Computed values

1. MgCN2 (I-42d, no. 122): PET-OMat-S (machine-learned potential) energy relative to the P63/mmc structure 67.22 meV/atom
2. c-BN: DFT-LDA energy relative to the P63/mmc structure -64.67 meV/atom
3. delafossite CuGaO2 (R-3m): RPA@r²SCAN energy relative to the P63/mmc structure -4.32 meV/atom
4. Hf2CS (R3m, no. 160): hybrid DFT (HSE06) (remark: doubtful: it includes the strain energy of another functional's geometry) energy relative to the P63/mmc structure 11.60 meV/atom